- Tl3NbSe4 (I-43m), temperature: 600, doping: 21: scattering in proportion to the density of states in r2SCAN with spin-orbit coupling Seebeck coefficient α with DOS-proportional scattering at an n-type doping level of 10²¹ cm⁻³ and 600 K -48 μV/K, thermopower at 600 K for hole doping of 10²¹ cm⁻³ in the DOS scattering model 78 μV/K
- NiHfS2 (P63mc, no. 186), temperature: 600, doping: 21: scattering in proportion to the density of states in r2SCAN Seebeck coefficient α with DOS-proportional scattering at an n-type doping level of 10²¹ cm⁻³ and 600 K -129 μV/K, thermopower at 600 K for hole doping of 10²¹ cm⁻³ in the DOS scattering model -19 μV/K
- Tl3VS4 (I-43m), temperature: 600, doping: 21: scattering in proportion to the density of states in r2SCAN with spin-orbit coupling Seebeck coefficient α with DOS-proportional scattering at an n-type doping level of 10²¹ cm⁻³ and 600 K -178 μV/K, thermopower at 600 K for hole doping of 10²¹ cm⁻³ in the DOS scattering model 175 μV/K
- BaPtH6 (R-3m, no. 166), temperature: 600, doping: 21: scattering in proportion to the density of states in r2SCAN with spin-orbit coupling Seebeck coefficient α with DOS-proportional scattering at an n-type doping level of 10²¹ cm⁻³ and 600 K -34 μV/K, thermopower at 600 K for hole doping of 10²¹ cm⁻³ in the DOS scattering model 42 μV/K
- CeCu2P2 (P-3m1, no. 164), temperature: 600, doping: 21: scattering in proportion to the density of states in r2SCAN with spin-orbit coupling Seebeck coefficient α with DOS-proportional scattering at an n-type doping level of 10²¹ cm⁻³ and 600 K 55 μV/K, thermopower at 600 K for hole doping of 10²¹ cm⁻³ in the DOS scattering model 116 μV/K
- Ba2TiSnO6 (Fm-3m), temperature: 600, doping: 21: scattering in proportion to the density of states in r2SCAN with spin-orbit coupling Seebeck coefficient α with DOS-proportional scattering at an n-type doping level of 10²¹ cm⁻³ and 600 K -224 μV/K, thermopower at 600 K for hole doping of 10²¹ cm⁻³ in the DOS scattering model 189 μV/K
- LaAlH6 (R-3m), temperature: 600, doping: 21: scattering in proportion to the density of states in r2SCAN with spin-orbit coupling Seebeck coefficient α with DOS-proportional scattering at an n-type doping level of 10²¹ cm⁻³ and 600 K -46 μV/K, thermopower at 600 K for hole doping of 10²¹ cm⁻³ in the DOS scattering model 79 μV/K
- Li2MgH4 (Cmmm, no. 65), temperature: 600, bands: hse06, doping: 21: Boltzmann transport with scattering in proportion to the density of states (r2SCAN's bands fitted to HSE06's, with spin-orbit coupling) Seebeck coefficient α with DOS-proportional scattering at an n-type doping level of 10²¹ cm⁻³ and 600 K -24 μV/K, thermopower at 600 K for hole doping of 10²¹ cm⁻³ in the DOS scattering model 97 μV/K
- Sc3C2Cl (P-3m1), temperature: 600, doping: 21: scattering in proportion to the density of states in r2SCAN with spin-orbit coupling Seebeck coefficient α with DOS-proportional scattering at an n-type doping level of 10²¹ cm⁻³ and 600 K -48 μV/K, thermopower at 600 K for hole doping of 10²¹ cm⁻³ in the DOS scattering model 165 μV/K
- Na2CeP2 (P-3m1), temperature: 600, doping: 21: scattering in proportion to the density of states in r2SCAN with spin-orbit coupling Seebeck coefficient α with DOS-proportional scattering at an n-type doping level of 10²¹ cm⁻³ and 600 K -417 μV/K, thermopower at 600 K for hole doping of 10²¹ cm⁻³ in the DOS scattering model 206 μV/K
- Rb2Ni3S4 (Fmmm), temperature: 600, doping: 21: scattering in proportion to the density of states in r2SCAN with spin-orbit coupling Seebeck coefficient α with DOS-proportional scattering at an n-type doping level of 10²¹ cm⁻³ and 600 K -115 μV/K, thermopower at 600 K for hole doping of 10²¹ cm⁻³ in the DOS scattering model 127 μV/K
- double perovskite Ba2MgWO6, temperature: 600, bands: hse06, doping: 21: Boltzmann transport with scattering in proportion to the density of states (r2SCAN's bands fitted to HSE06's, with spin-orbit coupling) Seebeck coefficient α with DOS-proportional scattering at an n-type doping level of 10²¹ cm⁻³ and 600 K -95 μV/K, thermopower at 600 K for hole doping of 10²¹ cm⁻³ in the DOS scattering model 209 μV/K
- ScSCl (Pmmn, no. 59), temperature: 600, doping: 21: scattering in proportion to the density of states in r2SCAN with spin-orbit coupling Seebeck coefficient α with DOS-proportional scattering at an n-type doping level of 10²¹ cm⁻³ and 600 K -142 μV/K, thermopower at 600 K for hole doping of 10²¹ cm⁻³ in the DOS scattering model 11 μV/K
- Li2PdH4 (P42/mnm, no. 136), temperature: 600, bands: hse06, doping: 21: Boltzmann transport with scattering in proportion to the density of states (r2SCAN's bands fitted to HSE06's, with spin-orbit coupling) Seebeck coefficient α with DOS-proportional scattering at an n-type doping level of 10²¹ cm⁻³ and 600 K -119 μV/K, thermopower at 600 K for hole doping of 10²¹ cm⁻³ in the DOS scattering model 91 μV/K
- marcasite-type FeP2, temperature: 600, doping: 21: scattering in proportion to the density of states in r2SCAN with spin-orbit coupling Seebeck coefficient α with DOS-proportional scattering at an n-type doping level of 10²¹ cm⁻³ and 600 K -70 μV/K, thermopower at 600 K for hole doping of 10²¹ cm⁻³ in the DOS scattering model 168 μV/K
- RbCuH2 (C2/c, no. 15), temperature: 600, bands: hse06, doping: 21: Boltzmann transport with scattering in proportion to the density of states (r2SCAN's bands fitted to HSE06's, with spin-orbit coupling) Seebeck coefficient α with DOS-proportional scattering at an n-type doping level of 10²¹ cm⁻³ and 600 K -14 μV/K, thermopower at 600 K for hole doping of 10²¹ cm⁻³ in the DOS scattering model 107 μV/K
- Ba2ZnCl6 (Fm-3m, no. 225), temperature: 600, doping: 21: scattering in proportion to the density of states in r2SCAN Seebeck coefficient α with DOS-proportional scattering at an n-type doping level of 10²¹ cm⁻³ and 600 K -25 μV/K, thermopower at 600 K for hole doping of 10²¹ cm⁻³ in the DOS scattering model 183 μV/K
- PdBr2 (C2/c, no. 15), temperature: 600, doping: 21: scattering in proportion to the density of states in r2SCAN with spin-orbit coupling Seebeck coefficient α with DOS-proportional scattering at an n-type doping level of 10²¹ cm⁻³ and 600 K -43 μV/K, thermopower at 600 K for hole doping of 10²¹ cm⁻³ in the DOS scattering model 51 μV/K